r2SCAN+rVV10 gives beryllium fluoride [Fd-3m] a net magnetic moment of 0.00 μB/atom.
PBE predicts that Ca1 Ce1 Pt2 [Fm-3m] has a net magnetic moment of 0.18 μB/atom.
r2SCAN+rVV10 predicts that Au2 Cs1 Li1 S2 [Cmme] has a net magnetic moment of 0.00 μB/atom.
r²SCAN predicts that B3 Ca2 Cl1 F12 [C222_1] has a net magnetic moment of 0.00 μB/atom.